DFT results

When a Si atom (bonded to 4 F, and to N of the surface) of intact adsorbed SiF4 on bare TiN(100) (coverage 0.86 per nm²) is calculated with PBEsol ΔSCF on r2SCAN+rVV10 geometries (remark: not checked against measurements), the Si 2p3/2 chemical shift from silicon bonded to 4 F in the free SiF₄ molecule, vacuum-referenced by adding the adsorbate-free surface's work function is -4.95 eV. When a surface Ru atom (bonded to 6 Al and 4 Ru, and to C of the adsorbate; 0.1 Å above the adsorbate-free surface's top heavy atom; one of 2 alike) beside reacted CF2 (split into CF (on Ru) and F (on Al)) on bare RuAl(110) surface (coverage 1.00 per nm²) is calculated with PBEsol ΔSCF on r2SCAN+rVV10 geometries (remark: its lab check passed, but had no case like this; its calibration, in a metal, may not carry over; other products may be lower), the Fermi-referenced Ru 3d5/2 XPS binding energy calibrated to a single measured peak is 279.09 eV. When interstitial F next to interstitial H in α-quartz SiO2 (P3221) (net spin 1 μB at charge +1 and 0 μB at charge 0, in a metastable form at charge 0) is calculated with DD-r2SCAN (remark: such values missed their lab check), the vertical emission energy for radiative electron capture at charge state +1 is 6.17 eV, the vertical electron photoionization energy of the defect in charge state 0 is 10.30 eV, the photon energy of vertical emission on hole capture at charge 0, if radiative is 0.28 eV and the vertical hole photoionization energy of the defect in charge state +1 is 4.41 eV. When the aqueous [CdF₂(H₂O)₄] complex (distorted octahedral, singlet) is calculated with ωB97M-V/SMD//B3LYP-D4 with no outer waters, the IAO-derived charge on the cadmium atom is 1.60 e, the ⟨q_IAO⟩ of the F ligands is -0.87 e, the IAO charge per coordinated H2O (avg.) is 0.03 e and the IAO partial charge of the most positively charged hydrogen atom is 0.430 e. We ran CCSD(T)//ωB97X-D3(BJ) on gas-phase SiFClBr₂ fragmenting into SiFClBr and atomic bromine (remark: not checked against measurements) and found that its D_0 is 3.98 eV. When perovskite SrTiO3 ((001) film clamped to the lattice of SrNbO3, space group Ima2, pseudocubic axes a ≤ b) is calculated with r2SCAN+rVV10 (remark: not checked against measurements), the lattice constant a is 4.019 Å, the length of lattice vector b is 4.019 Å, the cell parameter along the c axis is 3.813 Å, the formula unit volume Vfu is 61.59 Å^3 and the mean octahedron–anion–octahedron bond angle is 167.5 degrees. We ran binary-encounter-Bethe (BEB) theory on Hartree-Fock orbitals with an ωB97M-V threshold on gaseous GaMe(tBu) (name: (tert-butyl)(methyl)gallium) (remark: not checked against measurements) and found that its maximum total EI cross section is 17.2 Å² and its energy of the electron-impact ionisation cross-section maximum is 72 eV. When a single Pt-for-Mo substitution 3.1 Å under the terminating Si plane of tetragonal MoSi₂(112) is calculated with RPBE on rescaled rev-vdW-DF2 geometries (remark: the same calculation in rev-vdW-DF2 missed its lab check on pure metals), the Pt-for-Mo substitution energy vs. solid platinum and molybdenum is 0.92 eV and the seg. energy (ref. like site at depth 5.0 Å, negative favors this site) is -0.40 eV. When the C54 TiSi₂(001)/TiSi₂(001) interface with 6.8 C atoms/nm² (listed from the bottom up, close-packed rows parallel, with a the shortest axis and c the longest) is calculated with r2SCAN (remark: an idealized interface; a lower structure may exist), the mean Bader charge of the interlayer's C atoms is -2.64 e, the shortest C–Si interatomic distance is 1.81 Å and the shortest C–Ti interatomic distance is 2.11 Å. We ran r2SCAN with HSE06 band edges on the Taᵢ defect in ordered Hf₀.₅Zr₀.₅O₂ (Cmmm, #65) (remark: a lower state may be missing; spin-orbit coupling matters here, and is left out; less sure for a partly filled d or f shell; the carriers may be the host's own; a charge may not be stable; the host's gap may be too narrow) and found that its (-2/-1) CTL above the VBM is 4.87 eV, its (-2/-1) CTL below the CBM is 0.43 eV, its (-3/-2) CTL above the VBM is 5.00 eV and its (-3/-2) CTL below the CBM is 0.30 eV. We ran LAK on an oxygen vacancy in an O-rich Ru(0001)/a-SiO₂/Ru(0001) stack (1.1 additional O per nm²) (10.3 Å from the electrode's outer plane at interface 2, in the amorphous SiO2, at a site bonded to 2 Si, 10.5×10¹³ per cm²) (remark: one site in one model; not checked against measurements) and found that its defect formation energy, EF set by the metal electrode, μ from the total energy of the O₂ molecule is 5.67 eV, its scavenging energy for moving this site's O to an interstitial site inside the electrode (negative = favourable) is 6.53 eV and its ΔE(O: this site → nearer interface), negative if favorable is 2.80 eV. When Ca₂N (dicalcium nitride) (R3̄m, #166) (r2SCAN structure) is calculated with PBEsol (remark: without dispersion, so weakly bound layers or chains may lie too far apart), the vF (Fermi-surface average) is 4.69 ×10⁵ m/s. When the gas-phase fragmentation [NiPr₂]⁺ (rearranged structure) → H⁺ + (CH₃)₂CHNC(CH₃)₂ (parent molecule: diisopropylaminyl radical) is calculated with ωB97M-V//ωB97X-D3(BJ) (remark: not checked against measurements), the E_diss at 0 K is 9.55 eV. When the Hᵢ-Va_Ga complex in InGaZnO₄ (IGZO) (P2/m, #10) (with its cations ordered, net spin 0 μB at charge 0 and 1 μB at charge -1, in a metastable form at charge 0) is calculated with HISS (remark: one charge is never the lowest (negative U); a lower electronic state was found; one charge would lose its carrier to a band; this method missed its lab check), the acceptor ionization energy (-1/0) is -0.45 eV and the (-1/0) CTL below the CBM is 4.49 eV. We ran r2SCAN+rVV10 on a top Zn atom (originally bonded to 3 O) carrying 2 hfac (the surface has 2 H on its O atoms) on clean wurtzite ZnO(101̄0) surface (1.34 nm² cell) (remark: a state may be metastable; crowded by its periodic images) and found that its Bader charge of the Zn atom is 1.39 e, its total ligand charge by Bader partitioning is -1.60 e, its outward displacement of the Zn atom is 0.46 Å, its d_min(Zn–surface) is 1.96 Å and its number of bonds still linking the Zn atom to the surface is 3. When the reaction CHC* → C2* + H* on Ru(0001) precovered with 3.9 CN per nm² (1.02 nm² cell) is calculated with harmonic transition-state theory on optB88-vdW//rev-vdW-DF2 (remark: the same calculation in rev-vdW-DF2 missed its lab check on clean surfaces' barriers), the log10 kf(200 °C) in s⁻¹ is -0.3, the log10 kf(300 °C) in s⁻¹ is 2.1, the log10 kf(400 °C) in s⁻¹ is 3.8 and the 300 °C reverse rate constant per site at unit coverages, log10(k/s⁻¹) is 8.1. When an O atom (bonded to 2 In and 2 Zn; 3.79 Å from the defect) at an O vacancy holding one H (charge -1; as H on metal; the missing O was bonded to 2 In and 1 Ga; nearest metals Ga at 1.5 Å, In at 1.7 Å, In at 2.3 Å, Ga at 3.8 Å and In at 3.9 Å) in amorphous phase of In-Ga-Zn-O with 2:1:1 cation stoichiometry is calculated with HSE06 on r2SCAN geometries (remark: such values missed their lab check; a learned potential made the glass; metals trap two of the electrons, and in HSE06 such forms are almost never as stable as charge +1), the ¹⁷O quadrupolar coupling constant C_Q is 4.51 MHz. We ran ωB97X-D3(BJ) on gaseous TaMeCl4 (name: tetrachloro(methyl)tantalum) and found that its zero-point energy is 1.121 eV. We ran PBEsol on the step along [011] on the Al-terminated (100) surface of NiAl (nickel monoaluminide) (Pm3̄m, #221) (unreconstructed, one layer high, from the vicinal (3 -1 1) surface with terraces 6.1 Å wide, third lowest-energy edge termination in PBEsol at midway chemical potentials, whose least coordinated atom is Al with 4 neighbours, with 1 more Al atom per period than the crystal and its terraces would have, for the Al atom with 8 neighbours within 2.98 Å) and found that its atomic shift from the bulk-truncated position perpendicular to the vicinal plane (positive toward the vacuum) is -0.02 Å and its average change from bulk in the lengths of bonds to neighboring atoms is -0.5 %. We ran CCSD(T)//ωB97X-D3(BJ) on the gas-phase dissociation InH2(NMe3) → InH(NMe3) + H (remark: not checked against measurements) and found that its D_0 is 1.65 eV. We ran rev-vdW-DF2//r2SCAN+rVV10 on fluorinated bixbyite In₂O₃(111) with 3.4 bridging F per nm², after 0.6 O per nm² were each swapped for 2 F (1.78 nm² cell) and found that its ΔE_vac vs. the unmodified surface (referenced to the potential deep in the slab) is 0.02 eV. When S in place of one Si atom 1.5 Å below the Si-terminated CoSi2(111) surface is calculated with BEEF-vdW on rescaled rev-vdW-DF2 geometries (remark: the same calculation in rev-vdW-DF2 missed its lab check on pure metals; the thin clean slab is slightly more stable with its upper planes slid), the incorporation energy of S in place of Si (vs. gaseous H₂S less H₂ for S, crystalline Si for the removed atom) is 0.99 eV and the seg. energy (ref. like site at depth 6.1 Å, negative favors this site) is -0.09 eV. We ran r2SCAN-D4//ωB97X-D3(BJ) on gaseous PdO (name: palladium monoxide) (remark: the singlet is spin-contaminated, so the true gap is probably about twice this) and found that its electronic energy difference (singlet minus triplet) is 0.14 eV. We ran transition-state theory on ωB97M-V//r2SCAN+rVV10 on the reaction O-H* + Hf(OtBu)4 → O-Hf(OtBu)3* + tBuOH (Hf(OtBu)4 = tetrakis(tert-butoxo)hafnium) at a full inhibitor layer of aniline (bound by aniline + OH* → C6H6N* + H2O; 4.2 per nm²), less one molecule per cell, on amorphous HfO₂ with 6.7×10¹⁴ OH/cm² (1.19 nm² cell, gas at 10 Pa) (remark: not checked against measurements; a surface atom is drawn up, over an unknown barrier; an unconfirmed saddle; one patch of a glass that a learned potential made; with estimated vibrations) and found that its lg(k_rev/s⁻¹), T = 250 °C is 11.6 and its lg of the reactive collision probability at the surface at 250 °C is -12.3.